monoclinic K₇AgSi₄O₁₂ (Pm) was studied in r2SCAN, where its density equals 2.93 g cm⁻³, its formation energy with respect to competing phases equals 35 meV atom⁻¹ and its E_coh equals 4.96 eV atom⁻¹.